{"formula": "LaCuOTe", "sg": "P21/m", "xc": "r2SCAN", "ΔEf [eV atom⁻¹]": -2.1}
{"formula": "K2FeAlO4", "sg": "No. 20", "xc": "r2SCAN+U", "volume per atom [Å3/atom]": 15}